{"compound": "MgPb5Se3Te3", "space_group": "P3m1, trigonal", "method": "GFN1-xTB (tight binding)", "mean atomic volume [Å^3/atom]": 26.8}
{"compound": "La2NiCuGe2", "space_group": "P-6m2", "method": "r²SCAN", "E_form [eV/atom]": -0.76}
{"compound": "Cr3Ge", "space_group": "Fm-3m, cubic", "system": "biaxially strained by -1% in the (111) plane", "method": "TASK", "magnetic moment [μ_B/atom]": 0.60}
{"compound": "C10H24N2NiO6", "space_group": "C2, monoclinic", "system": "at 3 GPa", "method": "rVV10", "calculated E_gap [eV]": 1.67}
{"compound": "PtLuC2", "space_group": "P4/nmm, tetragonal", "system": "constrained to the LuNiC2 lattice", "method": "PBEsol", "calculated E_gap [eV]": 0.00}
{"compound": "PbSrGeSe4", "space_group": "Ama2, orthorhombic", "system": "[100], [010] shear strain component = +2.4%", "method": "r²SCAN", "onset energy of strong light absorption (abs. coeff. 10/μm) [eV]": 2.418, "optical reflectance for 589 nm light [%]": 29.84, "index of refraction at 589 nm": 3.404, "k (589 nm)": 0.103, "index of refraction at 193 nm": 1.790, "k (193 nm)": 1.990}
{"compound": "In3Al2PSb4", "space_group": "Cm", "system": "+1.5% shear strain between [010] and [001]", "method": "HSE06", "calculated E_gap [eV]": 0.82}
{"compound": "Al7N2P2As3", "space_group": "Cm, monoclinic", "method": "PBEsol", "bulk modulus K [GPa]": 95}